{"formula": "CrRh₂", "sg": "P6₃/mmc", "xc": "PET-OMat-S (machine-learned potential)", "bulk elastic modulus [GPa]": 239}
{"formula": "Ru₃Ni₂Al₅", "sg": "P2/m", "xc": "SevenNet-l3i5 (machine-learned potential)", "bulk elastic modulus [GPa]": 214}
{"formula": "CsRbCd₂As₂", "sg": "P4mm", "xc": "DFT (PBEsol)", "bulk elastic modulus [GPa]": 22}
{"formula": "Ba₂IrO₆", "sg": "Fm3̄m", "xc": "SevenNet-l3i5 (machine-learned potential)", "bulk elastic modulus [GPa]": 48}
{"formula": "Ba₂MgMoO₆", "sg": "Fm3̄m", "xc": "DFT (r2SCAN)", "bulk elastic modulus [GPa]": 136}
{"formula": "YSeF", "sg": "P4/nmm", "xc": "SevenNet-0 (machine-learned potential)", "bulk elastic modulus [GPa]": 87}
{"formula": "BaSrHgBi₂", "sg": "Cmc2₁", "xc": "PET-OMat-S+D3(BJ) (machine-learned potential)", "bulk elastic modulus [GPa]": 29}
{"formula": "ZrTiCo₂Ge₂", "sg": "Pmn2₁", "xc": "PET-OMat-S (machine-learned potential)", "bulk elastic modulus [GPa]": 153}